DFT results

We ran r²SCAN+rVV10 on the (110) surface of BeZn₃Te₄ in I4̄2m (against: water) and found that its semilocal ionization energy is 5.39 eV and its semi-local DFT electron affinity (EA) is 3.10 eV. We ran r2SCAN on Ta₆CN₂ in P3̄1m and found that its volume is 13.4 Å3/atom. We ran r²SCAN+rVV10 on AlZnAsSe in R3m and found that its volume is 22.6 Å3/atom. We ran r2SCAN on GdRh in Pm-3m and found that its shear modulus G is 30 GPa and its Young's modulus is 84 GPa. We ran r²SCAN+U, with faces that a learned potential relaxed and DFT didn't on CuNbO3 in C2/m and found that its energy of formation of a 5 nm nanocrystal based on surface slabs optimised with an ML potential instead of DFT is -2.162 eV per atom. We ran an optimally tuned hybrid with spin-orbit coupling on In₂Cd₃S₆ in P3m1 and found that its calculated band gap Eg is 1.82 eV. When the (0001) surface of 1T-RhTe2 in P-3m1 is calculated with rev-vdW-DF2, the work function φ is 5.18 eV. When MgPbF₄ in Cmc2₁ is calculated with r²SCAN+rVV10, the volume is 13.3 Å3/atom.